Computed values

ordered Li3As0.5Sb0.5 (P-6m2, no. 187) by DFT-LDA → lowest optical phonon frequency at Γ (imaginary shown as negative) 68.80 cm⁻¹, average electronic part of the relative permittivity 7.851, mean long-wavelength refractive index 2.802